Computed values

| compound | symmetry | case | method | remark | result |
|---|---|---|---|---|---|
| Na2Ga2O2SSe | Pm | Pb on the Na site (4-fold site), 1/8 substitution | LDA | - | net spin moment of the cell 0.987 μB; largest spin moment on one atom 0.398 μB |
| InGaS3 | Cc | - | LDA | - | hole mass (harmonic mean over directions) 0.542 m_e |
| MgRuAs | P4/nmm | neutral Mg-site vacancy, 24-atom simulation cell, with respect to the elemental phases | SG4 | doubtful: it includes the strain energy of another functional's geometry | defect formation energy 1.04 eV |
| Cs2PtH4 | P42/mnm | (100) slab, slab thickness = 9.1 Å | HSE12s | doubtful: it includes the strain energy of another functional's geometry | surface energy 0.17 J/m2 |